Computed values

| formula | space group | case | theory | remark | result |
|---|---|---|---|---|---|
| monoclinic HfO₂ | P2₁/c, no. 14 | Zr–N defect pair (Zr(Hf)–N(O)), charge +2, spin 1/2, on the O site with 3 Hf at a mean 2.08 Å, about C1 symmetry, nucleus: O with 1 Zr at 2.07 Å and 2 Hf at 2.08 to 2.15 Å, 2.62 Å from the atom with the most spin | r2SCAN on HSE06 geometries | - | oxygen-17 quadrupole coupling constant (QCC) 0.59 MHz; integrated spin magnetization in the atom's Voronoi volume 0.035 electrons |
| α-Al₂O₃ | - | Cl–Cl defect pair (Cl(O)–Cl(O)), charge +1, spin 1/2, about C1 symmetry, nucleus: O with 4 Al at 1.80 to 2.01 Å, 1.8 Å from the atom with the most spin | r2SCAN on HSE06 geometries | this charge is never the stable one; the sign means little, as η is near 1 | oxygen-17 quadrupole coupling constant (QCC) -1.60 MHz |